According to TASK, ordered RbBaAs$_{0.5}$Sb$_{0.5}$ (P4mm) has a hole effective mass (harmonic mean over directions) of 1.606 m_0.
At the PBEsol level, half-Heusler ZrRuTe shows a hole effective mass (harmonic mean over directions) of 0.701 m_0, a shear modulus (VRH average) of 66.52 GPa, a VRH Young's modulus of 174.6 GPa, a C$_{11}$ of 248.9 GPa and a C$_{12}$ of 108.8 GPa.
At the PBEsol level, PbZn5S4Te2 (Cm) (remark: doubtful) shows a hole effective mass (harmonic mean over directions) of 0.494 m_0.
According to MS-B86bl, B$_4$AsP$_3$ (Cm) has a hole effective mass (harmonic mean over directions) of 0.357 m_0 and an energy of mixing ΔE$_{mix}$ (reference states: BP and BAs, both in space group P63mc) of 13.58 meV atom⁻¹.
According to LDA, RbNaLi2Se2 (P4mm) has a hole effective mass (harmonic mean over directions) of 0.870 m_0.
According to r²SCAN, ordered AlAs$_{0.4}$Sb$_{0.6}$ (R3m) has a hole effective mass (harmonic mean over directions) of 0.235 m_0.
According to PBEsol, CuAgAl$_2$Se$_4$ (I$\bar{4}$) has a hole effective mass (harmonic mean over directions) of 0.358 m_0, a shear modulus (VRH average) of 23.19 GPa, a VRH Young's modulus of 62.42 GPa, a highest Γ-point phonon frequency of the simulation cell of 361.2 1/cm, an energy of mixing ΔE$_{mix}$ (reference states: AgAlSe$_2$ and CuAlSe$_2$, both in space group I$\bar{4}$2d) of 7.818 meV atom⁻¹ and a Poisson's ratio ν$_H$ in the Hill approximation of 0.346.
According to r²SCAN, BeMgSi$_2$P$_4$ (I$\bar{4}$) has a hole effective mass (harmonic mean over directions) of 0.401 m_0.
According to AM05, SrZn$_2$Cl$_6$ (C2/m) (remark: doubtful) has a hole effective mass (harmonic mean over directions) of 2.362 m_0.
At the r2SCAN+D3(BJ) level, ZnBiI (Cmcm) (remark: doubtful: the gap is so narrow that the bands may be inverted) shows a hole effective mass (harmonic mean over directions) of 0.090 m_0.
According to mBJ, Al4PAsSb2 (R3m) has a hole effective mass (harmonic mean over directions) of 0.303 m_0.
According to WC, LiHfPtIn (F$\bar{4}$3m) has a hole effective mass (harmonic mean over directions) of 0.590 m_0.
At the rev-vdW-DF2 level, RbKAuAs (P21/m) (remark: doubtful) shows a hole effective mass (harmonic mean over directions) of 1.528 m_0.
At the GLLB-SC level, ordered Mg$_{0.5}$Cd$_{0.5}$SiAs$_2$ (I$\bar{4}$) shows a hole effective mass (harmonic mean over directions) of 0.271 m_0.
At the TM level, Mg$_6$SnS$_8$ (Fm$\bar{3}$m) shows a hole effective mass (harmonic mean over directions) of 0.786 m_0.
At the LDA level, CaCd$_2$Zn$_2$Se$_5$ (R3m) shows a hole effective mass (harmonic mean over directions) of 0.251 m_0.
At the PBEsol level, MgCu$_2$Se$_2$ (R$\bar{3}$m) (remark: doubtful: the gap is so narrow that the bands may be inverted) shows a hole effective mass (harmonic mean over directions) of 0.083 m_0.
According to vdW-DF-cx, GaAsO$_4$ (Cmmm) has a hole effective mass (harmonic mean over directions) of 1.292 m_0.
At the OFR2 level, Pb$_3$WO$_6$ (C2/m) shows a hole effective mass (harmonic mean over directions) of 0.545 m_0.
At the r²SCAN level, Zn4SSe2Te (Amm2) shows a hole effective mass (harmonic mean over directions) of 0.278 m_0.
At the PBEsol level, ordered Si$_{0.25}$Ge$_{0.75}$SSe (P1) (remark: doubtful) shows a hole effective mass (harmonic mean over directions) of 0.738 m_0.
According to SCAN, Sc$_2$Se$_3$ (Pnma) has a hole effective mass (harmonic mean over directions) of 0.545 m_0.
At the r²SCAN level, TiSi$_4$C$_5$ (I$\bar{4}$m2) (remark: doubtful) shows a hole effective mass (harmonic mean over directions) of 0.603 m_0.
At the PBEsol level, RbCaSbBr$_6$ (P312) (remark: doubtful: two programs disagree under PBEsol) shows a hole effective mass (harmonic mean over directions) of 7.817 m_0.